DFT results

Formula  Space group  System  Theory  Volume [Å³ per atom]
InSbS3  Cmc2_1, #36  -1.2% uniaxial strain along [010]  PET-OMat-S+D3(BJ) (machine-learned potential)  23.2
Ca2ZnAsSb  Cmc2_1, #36  -  LDA  24.4
Cs3TlIn2O6  C2/m  -  PBEsol  17.1
Ba4Pt  Pm-3m, #221  -  SevenNet-0 (machine-learned potential)  52.6